First-principles data

## vacancy-mediated diffusion of substitutional S paired with a vacancy on the Al sublattice along the Σ3 (111)[1-10] symmetric tilt boundary of CsCl-type RuAl
r2SCAN results
remark: not checked against measurements; a path might leave an antisite behind; a lower path may exist
ΔE_m ([1-10]): 1.99 eV
ΔE_m ([11-2]): 1.99 eV